compound, symmetry, method, incompressibility [GPa]
RuPt3, "Pm-3m, no. 221", DFT-r2SCAN, 289
CdHg2Zn2Se5, "Imm2, no. 44", Stillinger-Weber (force field), 57
Ag3Sc2Au2Zn, "P-4m2, no. 115", DFT-PBEsol, 117
CaB2Te4, "Cccm, no. 66", SevenNet-0 (machine-learned potential), 39
Zr4Te3Se, "C2, no. 5", DFT-HSE06, 112
In4GaAl3As8, "P-4m2, no. 115", PET-OMat-S (machine-learned potential), 56
Cd3HgS3Te, R3m, PET-OMAD-S (machine-learned potential), 53
Hf2TaW2N5, "P3m1, no. 156", MACE-MPA-0 (machine-learned potential), 298
CrCdInF6, "P312, no. 149", PET-OMat-S (machine-learned potential), 30
BaPbW2O6, "Fm-3m, no. 225", PET-OMAD-S (machine-learned potential), 201
PtNi2Co3, "P4/mmm, no. 123", PET-OMat-S (machine-learned potential), 162
Ti2RhPtGa2, "P-6m2, no. 187", DFT-HSE06, 179